DFT results

formula  space group  system  functional  remark  result  experimental value
CdI2-type nickel dioxide  -  Ru incorporated on the Ni sublattice (Ru_{Ni}), 1/9 substitution  LAK  doubtful: it includes the strain energy of another functional's geometry  substitution energy -0.07 eV  -
Sr3HfFe2O9  P-3m1  neutral Fe-site vacancy (V_{Fe}), relative to the pure elements, supercell of 45 atoms  r2SCAN+rVV10  doubtful: it includes the strain energy of another functional's geometry  energy of formation 7.42 eV  -
Sn2Ge3Te5  Cm  (010) surface, 4.3 Å film  DFT-HSE06  doubtful: it includes the strain energy of another functional's geometry  surface energy 0.15 J/m²  -
Ta2NbMoTe8  Imm2  -  SOGGA11  doubtful: it includes the strain energy of another functional's geometry  enthalpy of formation -0.45 eV/atom  -
Pb7S5Se2  P-1  neutral Se-site vacancy (V_{Se}), 28 atoms per supercell  DFT-r2SCAN  -  mean outward relaxation of the nearest neighbours around the defect -0.108 angstrom; maximum atomic displacement in the host lattice 0.129 angstrom  -
LaPdGe2Si  I4mm  (100) surface, 4.4 Å film  HSE12s  doubtful  density of states N(E) averaged over approximately EF ± 0.2 eV 0.419 states/eV per atom  -
CuSbTe  Pnma  (100) surface plane, 12.8 Å thick film  HSEsol  -  calculated minimum direct band gap 0.726 eV  -
Ag2Cu3  R-3m  (10-11) surface plane, 4.7 Å thick film  r2SCAN+D4  -  vacuum work function 4.38 eV  -
Cu2ZrS3  C2/m  -  r2SCAN+D3(BJ)-ATM  -  electron band mass 0.81 m₀  -
HfSeH2  R3m  Sb substituting for Se, 1 in 16  r2SCAN+D3(BJ)  doubtful  net μ_spin per cell 0.250 μ_B; maximum atom-resolved spin moment 0.056 μ_B  -
NbTl2F4  Fmmm  -  DFT-PBEsol  -  calculated VBM–CBM gap 0.00 eV  -
tricopper silicide  P63/mmc  -  SevenNet-0 (machine-learned potential)  -  enthalpy of formation -0.07 eV/atom  Cu3Si (phase not stated): formation enthalpy = -13.6 kJ/mol
Sr3Nb4O12  Im-3  neutral antisite Sr on the Nb sublattice (Sr_{Nb}), 38 atoms per supercell  DFT-PBEsol  -  density of states N(E) averaged over approximately EF ± 0.4 eV 0.080 states/eV per atom  -
Cu3Au-type MnPt3  -  Zn incorporated on the Pt sublattice (Zn_{Pt}), 1/24 substitution  DFT-PBEsol  -  density of states N(E) averaged over approximately EF ± 0.4 eV 0.794 states/eV per atom; spin polarisation near the Fermi level 40.79 %; maximum atom-resolved spin moment 3.772 μ_B  -
Ni3AgAl4  P4/mmm  (110) surface, 6.1 Å film  DFT-PBEsol  -  surface energy 1.59 J/m²  -
MgLaCuAsP  Cm  -  PET-MAD-S 1.6 (machine-learned potential)  -  Hill-averaged shear modulus GH 41.71 GPa; E_Hill 104.2 GPa; maximum zone-centre phonon frequency ω_max of the modelled cell 350.1 cm-1; energy relative to the composition-weighted average of MgLaCuP2 and MgLaCuAs2 in their P3m1 forms 3.944 meV atom⁻¹; isotropic Poisson ratio (VRH) 0.249; polycrystalline P-wave velocity 4.927 km/s  -
ScHfTi2Sb2  I4mm  Mo incorporated on the Ti sublattice (Mo_{Ti}), 1/10 substitution  r2SCAN+D3(BJ)  -  density of states N(E) averaged over approximately EF ± 0.4 eV 0.695 states/eV per atom  -
K2Rh2Se3S  Cm  -  DFT-HSE06  -  volume 22.2 Å3/atom  -
ZrTeS4  C2/m  atomically thin sheet, layer number N = 1  HSE06+BSE  -  binding energy E_bind of the lowest momentum-direct exciton 0.479 eV; excitation energy of the lowest-lying bright excitonic state 1.328 eV  -
Ru2GeSn  P4/mmm  -  GAM  -  density of states N(E) averaged over approximately EF ± 0.4 eV 0.325 states/eV per atom  -
HfTiPd  Pnma  -  DFT-HSE06  -  density of states N(E) averaged over approximately EF ± 0.4 eV 0.683 states/eV per atom  -
SrIrZn2  P63/mmc  Li incorporated on the Zn sublattice (Li_{Zn}), 1/16 substitution  DFT-r2SCAN  -  density of states N(E) averaged over approximately EF ± 0.4 eV 0.492 states/eV per atom  -
AuAlS2  C2/c  -  PET-MAD-S 1.6 (machine-learned potential)  -  bulk modulus 84 GPa  -
LaRhSiN  P4/nmm  neutral La vacancy, 32-atom cell, from the pure elements  DFT-HSE06  doubtful: it includes the strain energy of another functional's geometry  energy of formation 4.69 eV  -
CaNi2SiAs  I4mm  P incorporated on the As sublattice (P_{As}), 1/5 substitution  DFT-r2SCAN  -  density of states N(E) averaged over approximately EF ± 0.4 eV 0.586 states/eV per atom  -
InAl4P4As  Imm2  neutral Al-site vacancy (V_{Al}) (site 2 of 4), relative to the pure elements, supercell of 30 atoms  DFT-HSE06  doubtful: it includes the strain energy of another functional's geometry  energy of formation 5.22 eV  -
Ba2Nb2O7  C2/m  -  DFT-HSE06  -  shortest interatomic distance 1.818 angstrom  -
Zr2Ge  I4/mmm  (100) surface plane, 3.9 Å thick film  DFT-PBEsol  -  vacuum work function 3.71 eV  -
CoGeTe  Pbca  neutral Ge vacancy, 24-atom cell  optPBE-vdW  doubtful: the moment doesn't fit the electron count, so bands are partly filled on this k-mesh  net μ_spin per cell 1.793 μ_B; maximum atom-resolved spin moment 0.763 μ_B  -
nine-layer rhombohedral barium ruthenate  -  Pb incorporated on the Ru sublattice (Pb_{Ru}) (site 2 of 2), 1/6 substitution  r2SCAN+SOC  -  density of states N(E) averaged over approximately EF ± 0.4 eV 0.619 states/eV per atom  -
ScNi4Au  F-43m  neutral Ni-site vacancy (V_{Ni}), 24 atoms per supercell  DFT-r2SCAN  -  density of states N(E) averaged over approximately EF ± 0.4 eV 0.874 states/eV per atom; spin polarisation near the Fermi level -43.50 %; net μ_spin per cell 5.056 μ_B; maximum atom-resolved spin moment 0.479 μ_B  -
Sc3Ti3FeBiSb  P-6  -  MS0  doubtful  enthalpy of formation -0.48 eV/atom  -